{"compound": "Cu1 N1 V2 Zr1", "space_group": "P4/mmm", "method": "PBEsol", "lowest optical phonon at the zone centre (negative if imaginary) [cm⁻¹]": 92.98}
{"compound": "Sc2In2AlN5", "space_group": "R-3m", "system": "at 4.5 GPa", "method": "r2SCAN", "remark": "without LO-TO splitting", "top optical phonon [cm-1]": 696}
{"compound": "Na1 O6 Sc1 Ti2", "space_group": "R3", "method": "r2SCAN", "mean electronic relative permittivity": 5.134, "long-wavelength refractive index (mean over directions)": 2.266, "birefringence (extraordinary less ordinary index)": -0.140}
{"compound": "Br1 Cl5 Cs1 Li1 Te1", "space_group": "P1", "method": "HSE06", "remark": "doubtful: it includes the strain energy of another functional's geometry", "energy of mixing from CsLiTeCl6 and CsLiTeBr6 in the P312 structure [meV/atom]": -0.569}